Calculated properties

[DD-r²SCANH with spin-orbit coupling] CsAuH2 in P4/mmm: calculated VBM–CBM gap = 3.79 eV
[DFT-HSE06] PbP2O7 in R-3: calculated VBM–CBM gap = 4.18 eV